Simulation summary

Calculations on smithsonite (ZnCO3) (R-3c) (+0.8% biaxial strain in the (0001) plane) with GGA-PBEsol yield a hole mass (harmonic mean over directions) of 1.669 m_e, an energy relative to the unstrained cell of 1.071 meV/atom and a mean in-plane stress, positive in tension of 2.270 GPa.

With MACE-MPA-0 (machine-learned potential), we obtain for Hf2NbTiO8 (P-4m2) a lowest optical phonon at the zone centre (negative if imaginary) of -134.9 cm⁻¹.

Calculations on rutile IrO2 with r²SCAN yield a lowest optical phonon at the zone centre (negative if imaginary) of 173.0 cm⁻¹.

With LDA, we obtain for LaNbS4 (Cm) (remark: doubtful) a density of states within about 0.2 eV of the Fermi level of 0.324 states/eV per atom.

With PET-OMAD-S+D3(BJ) (machine-learned potential), we obtain for ordered In0.5Ga0.5Se (P-6m2) a shear modulus (Hill average) of 17.92 GPa, a Young's modulus (Hill average) of 46.11 GPa, an elastic constant C11 of 79.90 GPa, an elastic constant C12 of 26.92 GPa, an elastic constant C13 of 16.10 GPa and an elastic constant C33 of 54.79 GPa.

With HSE06@PBE, we obtain for K2NaCl3 (P-3m1) (+0.75% isotropic strain within the (0001) plane) a theoretical band gap of 6.39 eV.

With PET-OMat-S (machine-learned potential), we obtain for PtNi3GeSi3 (Pm) (-1.2% isotropic strain within the (010) plane) a volume of 13.3 Å³/atom.

Calculations on AgLiTa2O6 (R3) with optB88-vdW (remark: doubtful) yield a hole mass (harmonic mean over directions) of 1.894 m_e.

Calculations on KScSn2O6 (Amm2) with MACE-MPA-0 (machine-learned potential) yield a volume of 13.9 Å³/atom.

Calculations on Pb3Mg3S2Se4 (P4mm) with r²SCAN yield a density of 6.016 g/cm³, a mean distance to the nearest neighbour of 2.708 Å, a lattice constant a of 4.150 Å, a lattice constant c of 17.23 Å and a mean distance from the Mg site to its 6 nearest neighbours of 2.846 Å.

Calculations on WO3 (Pm-3m) (+1.6% biaxial strain in the (110) plane, other dimensions held) with PBE+rVV10L yield a lowest optical phonon at the zone centre (negative if imaginary) of -338.4 cm⁻¹.

Calculations on ordered Zr1.5Ti1.5C2 (P3m1) with PET-OMat-S (machine-learned potential) yield a formation energy of -0.69 eV/atom.